Compound; Symmetry; Theory; Room-temperature resistivity [μΩ-cm]
MoPt2Si3; Pmc2_1; r²SCAN; 21.8